Simulation summary

crystal  system  method  remark  Gibbs energy rise at 25 °C (between the two points that set ωB97M-V's barrier) [kJ/mol]
aqueous-phase reaction of NH$_2$O⁻ with GeH$_2$(OH)-GeH$_3$ (Ge cluster model) that breaks the Ge-Ge bond  plus 3 explicit H2O, etchant conc. 1 M, proceeding associatively  B3LYP-D4/C-PCM  this method missed its lab check; ωB97M-V's barriers for Ge and SiGe are far above those from measured etch rates  81.9
Si–N bond cleavage in Si(NH$_2$)(OH)$_2$-N(SiH$_3$)$_2$ (a silicon nitride cluster model) by OH⁻ with N(CH$_3$)$_4$⁺ in aqueous solution  3 additional explicit water molecules, 1 M preassociated etchant, associative pathway  B3LYP-D4/C-PCM  this method missed its lab check; ωB97M-V's Si-N barriers are far below those from measured etch rates  70.3
wet-etch step in which OH⁻(aq) cleaves the Si-Si bond of SiH$_3$-SiH$_3$ (cluster model of Si)  microsolvated with 1 extra H2O, 1 mol·L⁻¹ etchant, associative (via adduct)  B3LYP-D4/C-PCM  this method missed its lab check; with so few waters the barrier may be far off  41.6